Calculated properties

crystal	case	theory	remark	result
pristine W(110)	Mo atom (in Cl3Mo; bonded to 3 Cl, and to 4 W of the surface) of the adsorbed product of the step MoCl4* → MoCl3* + Cl* (earlier: MoCl5 dissociates at its bond to Cl), surface coverage 0.88 nm⁻²	r²SCAN on r²SCAN+rVV10 geometries	the product may have lower forms	ground-state QTAIM charge of Mo 0.55 e; QTAIM charge of Mo in the presence of the core hole, including the hole's charge 0.20 e; screening electrons gained by the adsorbate with the core hole (Bader count, which overstates charge transfer) 1.28
an extra Mo atom in organosilicate glass (SiCOH) with CH2 as a quarter of its bridges	charge 0, mean over cells' lowest sites	r2SCAN	the glass is a bond-switching model	QTAIM charge of Mo 1.05 e; spin moment of the whole cell (N↑ − N↓) 2.7 Bohr magnetons
bare, unpassivated (110) RuAl	Mo atom (bonded to O and 4 Cl, and to Al and Ru of the surface) of intact adsorbed MoOCl4, surface coverage 1.00 nm⁻²	r²SCAN on r²SCAN+rVV10 geometries	at best metastable, as a reacted form is lower	ground-state QTAIM charge of Mo 1.26 e; QTAIM charge of Mo in the presence of the core hole, including the hole's charge 0.89 e; screening electrons gained by the adsorbate with the core hole (Bader count, which overstates charge transfer) 1.15
Mo adatom on free-standing 1L 1H-WSe2 with a WSe6 nanopore (one W and all six Se bonded to it absent)	adsorbed state, relaxed	r²SCAN+rVV10	-	QTAIM charge of Mo 0.63 e; Hirshfeld spin moment of Mo 0.00 Bohr magnetons; spin moment of the whole cell (N↑ − N↓) 0 Bohr magnetons; shortest Mo–Se distance d_min 2.55 Å; shortest Mo–W distance d_min 2.87 Å
pristine Mo(110)	surface Mo atom (bonded to H and 10 Mo; level with the adsorbate-free surface's top heavy atom; one of 2 alike) beside reacted MeSH (split into CH3S (on Mo) and H (on Mo)), surface coverage 0.89 nm⁻²	r²SCAN on r²SCAN+rVV10 geometries	other products may be lower	ground-state QTAIM charge of Mo 0.07 e; QTAIM charge of Mo in the presence of the core hole, including the hole's charge -0.36 e
bare monoclinic HfO2(001)	Mo atom (in ClMoO2; bonded to 2 O and Cl, and to 2 O of the surface) of reacted MoO2Cl2 (split into ClMoO2 (on Hf and O) and Cl (on Hf)), coverage 0.95 per nm²	r²SCAN on r²SCAN+rVV10 geometries	the surface is metastable, as it has a lower form; other products may be lower	ground-state QTAIM charge of Mo 2.71 e
2H-molybdenum disulphide	C-F pair (C_S–F_S), 2H polytype, at the measured lattice, charge -1, atom: Mo with 1 C at 1.99 Å, 1 F at 2.23 Å and 4 S at 2.39 to 2.40 Å, 2.0 Å from the defect	r2SCAN	-	Mo Bader charge q (ground state) 1.42 e; change in Mo Bader charge relative to the perfect crystal 0.16 e
interstitial Mo atom in fluorinated silicate glass (SiOF) containing 7% F	charge state q = +3, lowest-energy site per supercell, averaged over supercells	r2SCAN	the glass is a bond-switching model	QTAIM charge of Mo 2.02 e; spin moment of the whole cell (N↑ − N↓) 3 Bohr magnetons